First-principles data

1. Ag_i point defect near the interface of a-Al$_{2}$O$_{3}$ on a-InGaZn$_{4}$O$_{7}$, in a-InGaZn$_{4}$O$_{7}$, 0.1 Å from interface 1, nearest neighbours 4 O (q = +3) and 4 O + 1 Zn (q = +1): TASK (remark: one site in one model; one charge is only metastable; the glass itself may hold the carrier; includes a wider rearrangement of the stack; the defect moves or rebonds away from this site; not converged with the cell's size; its depth differs with its charge) E$_{t}$ − E$_{v}$ (+2/+1), a-InGaZn$_{4}$O$_{7}$ -0.16 eV
2. Ru(0001) (clean surface), ordered monolayer of the carboxylic acid C19H38O2 (R-COOH → RCOO* + ½ H2, R = octadecyl), 5.29 molecules per square nanometre, with 1 in the computational cell: optB88-vdW on rev-vdW-DF2 geometries (remark: this kind of calculation missed its lab check; such changes were mostly too negative; noisy by about 0.05 eV) Φ$_{coated}$ − Φ$_{uncoated}$ -1.76 eV